Calculated properties

diffusion of the Si self-interstitial along the (111) twin boundary in MnP-type NiSi
functional: RPBE
remark: not checked against measurements; the defect's lowest form includes an antisite, and might come apart
defect formation energy at the boundary minus that of the same defect in bulk NiSi: -1.74 eV

diffusion of the Si vacancy along the coincidence interface of Pnma NiSi(010) with two sheets of graphene, matched at 4:21 surface cells, rotated by 12.6°, graphene strained by 2.4% and 1%
functional: rev-vdW-DF2
remark: the same calculation in r2SCAN missed its lab check; an idealized interface
defect formation energy at the boundary minus that of the same defect in bulk NiSi: -1.20 eV